According to vdW-DF-cx, MnPtSi2 in P21 (no spin) has a computed band gap of 0.00 eV.
According to HSE06, CsRbNaYCl6 in #216 has a computed band gap of 6.51 eV.
According to rSCAN, hexagonal La2O2S in P-3m1 (+1.5% biaxial strain in the (0001) plane) has a computed band gap of 3.38 eV.
At the SOGGA11 level, Y4Co2Sn5 in #12 (ε_biax = +1% in the (010) plane) shows a computed band gap of 0.00 eV.
According to HLE17, C2H4N2O2 in #14 (pressure: 1.5 GPa) has a computed band gap of 4.17 eV.
According to mBEEF, Mg2Be2ZnTe5 in #160 has a computed band gap of 0.00 eV.
At the GGA-PBEsol level, Mo3Pt5 in #55 shows a computed band gap of 0.00 eV.
At the HISS level, In6PN2Sb3 in #8 shows a computed band gap of 0.00 eV.